LMBJ predicts that MgCdGe2P4 (I-4) (on the lattice of MgCdSi2P4) has a calculated minimum direct band gap of 2.020 eV.